DFT results

HISS gives an O vacancy in the near-interface region of amorphous Al2O3 on (001)-oriented bixbyite In2O3 (0.1 Å into the amorphous Al2O3 from interface 1, total charge +1, reaction: H in the O vacancy → the vacancy + H on a nearby anion) (remark: one path at one site in one model; not checked against measurements) a forward barrier of 1.15 eV, a reverse barrier of 1.41 eV and a reaction energy (final less initial state) of -0.27 eV.
B2GP-PLYP-D3(BJ)//ωB97X-D3(BJ) gives the gas-phase dissociative electron attachment e⁻ + TaH3 → TaH2⁻ + H (remark: not checked against measurements; a ground state's spin is unsure; spin-contaminated) a thermochemical threshold energy at 0 K of 2.34 eV.
optB88-vdW//rev-vdW-DF2 gives the reaction HCl* + O* → OH* + Cl* on Si-terminated C54-TiSi2(111) (remark: the same calculation in rev-vdW-DF2 missed its lab check; a lower minimum lies just before the saddle; the top lies below the separated reactants or products) an activation barrier from the separately adsorbed reactants of -0.03 eV.
transition-state theory on rev-vdW-DF2//r²SCAN+rVV10 predicts that the reaction [C2H3O2]* + CoCp2 → C5H5* + [C2H3O2]Co(C5H5) (CoCp2 = bis(cyclopentadienyl)cobalt) at a full inhibitor layer of acetic acid (bound by AcOH + OH* → C2H3O2* + H2O; 3.4 per nm²) on amorphous SiO2 with 4.1 OH/nm² (1.45 nm² cell, gas at 10 Pa) (remark: not checked against measurements; a higher saddle may lie on the way; from a constrained structure, not a true saddle; one patch of a glass that a learned potential made; the slab has a lower form; with estimated vibrations) has a log10 of the net rate per site in s⁻¹, ignoring competing reactions (150 °C) of -14.1, a log10 of the net rate per site in s⁻¹, ignoring competing reactions (250 °C) of -11.7 and a log10 of the net rate per site in s⁻¹, ignoring competing reactions (350 °C) of -10.0.
r2SCAN meta-GGA gives O interstitial in amorphous InGaZnO4 (charge -1, with O bonded to Ga at 2.03 Å, In at 2.21 Å, In at 2.54 Å) (remark: a learned potential made the glass) a Bader charge of that O of -0.88 e.
r²SCAN+rVV10 predicts that atomic H adsorbed on bare Si(111), with adatoms and rest atoms (2×2) (coverage 0.65 per nm²) (remark: the gap nearly closes, so it's sensitive to the cell and method) has a shortest bond from adsorbate H to surface Si of 1.49 Å.
r2SCAN meta-GGA gives an O atom (bonded to 1 In and 2 Ga; 3.44 Å from the defect) (the higher in shift of 2 such) at an O vacancy (charge +2; the missing O was bonded to 1 In and 2 Ga; nearest metals Ga at 1.7 Å, Ga at 1.9 Å, In at 2.2 Å, In at 3.2 Å and Ga at 3.5 Å) in a-InGaO (In:Ga = 1:2) (remark: not checked against measurements; a learned potential made the glass; without the cell's charged background, about 0.2 eV higher per unit of positive charge; with the core hole its sign may differ) an initial-state O 1s binding-energy shift (relative to its element's mean in the defect-free film) of 0.14 eV and an initial-state O 1s binding-energy shift (relative to the same atom without the defect) of 0.02 eV.
ωB97M-V//ωB97X-D3(BJ) predicts that gaseous IrI(CO)3 (name: tricarbonyliodoiridium) has a I 5p share of the orbital emptied by vertical ionization of 76 %, a Ir 5d share of the orbital emptied by vertical ionization of 14 %, a C 2p share of the orbital emptied by vertical ionization of 5 %, a O 2p share of the orbital emptied by vertical ionization of 4 % and a root-mean-square radius of the orbital emptied by vertical ionization of 2.1 Å.
r²SCAN+rVV10//rev-vdW-DF2 gives the cleavage of surface-bound OH into adsorbed H and O atoms on the Ru/Si-terminated (110) facet of RuSi (isostructural with CsCl) (remark: not checked against measurements) a reaction energy (each species adsorbed separately) of -0.17 eV.
RPBE + harmonic transition-state theory on rescaled r²SCAN geometries and vibrations gives interstitial B diffusion in RhAl (Pm-3m, cubic) (under 1 bar each of B2H6 and H2, as if the solution stayed dilute and no compound formed) (remark: not checked against measurements) a log10 of the permeability in atoms/(m s) (100 °C) of -28.1, a log10 of the permeability in atoms/(m s) (400 °C) of -3.2 and a log10 of the permeability in atoms/(m s) (800 °C) of 8.4.
PBEsol on HSE06 geometries gives P_O in monoclinic HfO2 (P2_1/c, monoclinic) (charge +2, spin 1/2, on the O site with 3 Hf at a mean 2.08 Å, about C1 symmetry, nucleus: Hf with 6 O at 2.03 to 2.27 Å and 1 P at 2.82 Å, 2.82 Å from the atom with the most spin) (remark: this charge is never the stable one; the isotropic part lacks core polarization) an isotropic ¹⁷⁷Hf hyperfine coupling a of 51.3 MHz and an axial ¹⁷⁷Hf hyperfine coupling b (A∥ = a + 2b) of 8.37 MHz.
r²SCAN+rVV10 predicts that the reaction [C2H3O2]* + Mo(C6H6)2 → [C2H3O2]Mo(C6H6)* + C6H6 at a full inhibitor layer of acetic acid (bound by AcOH → C2H3O2* + ½ H2; 5.6 per nm²) on bare TiN(100) (1.78 nm² cell) (remark: not checked against measurements; a structure isn't fully relaxed; from a constrained structure, not a true saddle) has a transition-state energy (relative to the separated reactants) of 3.13 eV.
r2SCAN meta-GGA gives monoclinic ZrO2, space group P21/c, doped with gallium (6.25% of cation sites) and containing 1.56% compensating oxygen vacancies (clamped to the polar phase's (111) plane at +2% biaxial strain, in its own lowest orientation, one quasi-random Zr30Ga2O63 cell) (remark: not checked against measurements) a shortest edge of the pseudocubic cell of 4.985 Å, a middle edge of the pseudocubic cell of 5.159 Å and a longest edge of the pseudocubic cell of 5.315 Å.
r²SCAN + SOC predicts that Na2Ca2Ta3O10 (I4/mmm, tetragonal) (r2SCAN structure) has a product ρλ of resistivity and mean free path (constant mean free path, along a) of 33.0 ×10⁻¹⁶ Ω m², a product ρλ of resistivity and mean free path (constant mean free path, along c) of 8750 ×10⁻¹⁶ Ω m² and a product ρλ of resistivity and mean free path (constant mean free path, from the conductivity's mean over directions) of 49.5 ×10⁻¹⁶ Ω m².
HSE06 on r²SCAN geometries predicts that an H atom (neighbours Zn at 1.78 Å (which has 5 O); nearest O at 2.14 and 2.38 Å) with the most spin in its sphere at interstitial H (charge 0; as H on metal; nearest metals Zn at 1.8 Å, Ga at 2.7 Å, Zn at 2.9 Å, In at 2.9 Å and In at 3.2 Å) in amorphous In-Ga-Zn oxide (In:Ga:Zn = 1:1:2) (remark: a learned potential made the glass; the structure isn't a minimum in HSE06; this form is never the stable one in HSE06) has an isotropic ¹H hyperfine coupling of 1127 MHz, a principal ¹H hyperfine value (smallest in size) of 1122 MHz, a principal ¹H hyperfine value (middle in size) of 1128 MHz and a principal ¹H hyperfine value (largest in size) of 1131 MHz.
r²SCAN+rVV10 predicts that SiMe3(NMe2) adsorbed on GaN(0001), with NH2 on three in four of the top Ga atoms and NH3 on the rest (coverage 0.95 per nm², intact) (remark: the slab has an unscreened polarization field) has a net Bader charge on the adsorbate of 0.00 e and a vacuum level shift on adsorption of -0.25 eV.